Computed values

Within r2SCAN+rVV10, a surface N atom (bonded to H and Si, and to Si of the adsorbate; donating an H bond to N; level with the adsorbate-free surface's top heavy atom) beside the adsorbed product of the step N-SiCl3* + H → N-SiCl2* + HCl (earlier: SiCl4 binds at N-H and loses Cl as HCl) on β-Si3N4(0001) with 6.0 NH2 and 6.0 NH per nm² (coverage 0.67 per nm²) (remark: the product may have lower forms) is found to have a d(N–H) of 1.03 Å, a d(N–Si) of 1.74 Å, a surface–adsorbate N–Si bond length of 1.68 Å and a length of the hydrogen bond donated to nitrogen, measured between H and the acceptor of 1.90 Å.